First-principles data

At the PET-MAD-S 1.6 (machine-learned potential) level, TaPt2 (space group Cmcm, orthorhombic) (+3% shear strain between [001] and [100]) shows an energy relative to the unstrained cell of 4.828 meV/atom and a shear stress of 3.181 GPa.
According to HSE06 hybrid DFT, CsCdBi (space group P4/nmm) has a formation energy of -0.41 eV/atom.
According to DFT-LDA, AgZnSn (space group P6_3mc, hexagonal) has a formation energy of 0.16 eV/atom.
At the SOGGA level, Na5H4Cl (space group Immm, orthorhombic) shows an elastic Debye temperature of 427.4 K.
According to GGA-PBEsol, AgGaSTe (space group I2_12_12_1, orthorhombic) has a highest zone-centre vibration of the computed cell of 313.5 cm⁻¹.
According to r2SCAN meta-GGA, NaAgPtF6 (space group P312, trigonal) has a density of 5.426 g/cm³, a mean distance to the nearest neighbour of 2.053 Å, a lattice constant a of 5.855 Å, a lattice constant c of 4.536 Å and a mean distance from the Na site to its 6 nearest neighbours of 2.421 Å.
At the HSE06 hybrid DFT level, K2PbHgCl6 (space group R3) shows a formation energy of -1.39 eV/atom.
At the GGA-PBEsol level, CdZn2S3 (space group P3m1, trigonal) (+2.4% biaxial strain in the (11-20) plane, other dimensions held) shows a hole mass (harmonic mean over directions) of 0.380 m_e, an energy relative to the unstrained cell of 11.16 meV/atom and a mean in-plane stress, positive in tension of 3.644 GPa.
At the PET-MAD-S 1.6 (machine-learned potential) level, LuWN3 (space group P2_1/m, monoclinic) shows a formation energy of -1.17 eV/atom.
According to MACE-MPA-0 (machine-learned potential), Na2ScSbTe4 (space group P2/m, monoclinic) has a lowest optical phonon at the zone centre (negative if imaginary) of 39.14 cm⁻¹.
At the GGA-PBEsol level, Pd5In (space group P-62m, hexagonal) shows an elastic constant C33 of 283.8 GPa, an elastic constant C44 of 43.79 GPa, a Drude plasma energy (mean over directions) of 4.656 eV, a Drude plasma energy (in the basal plane) of 4.931 eV, a Drude plasma energy (along c) of 4.050 eV and a resistivity times mean free path, ρλ (mean over directions) of 10.03 10⁻¹⁶ Ω m².
According to PBEsol+U, Ni3V2O8 (space group Cmce) has a net magnetic moment of 0.46 μB/atom.